Computed values

reaction intermediate for W–O bond cleavage by F⁻ in WO2(OH)-OWO2OH (WO3 cluster model) in aqueous solution, 2 further explicit waters, etchant at 1 mol/L, a path on which the metal first binds the new group; at this point: with the bond whole and a new group other than water on the metal by ωB97M-V/SMD//B3LYP-D4 → WBI of the W–O bond to the leaving group 0.73, intrinsic atomic orbital partial charge on the central tungsten atom 2.10 e, leaving-oxygen IAO charge -0.84 e, Wiberg bond index of the newly formed W–F bond 0.59